r2SCAN meta-GGA gives the SrV3O8(100) surface (C2/m, no. 12) (12.9 Å thick) a maximum site-projected spin moment of 0.773 μB.

DFT-LDA gives a neutral silicon interstitial (Si_i) in SnSi4 (Imma, no. 74) (simulation box of 50 atoms) a maximum site-projected spin moment of 0.000 μB.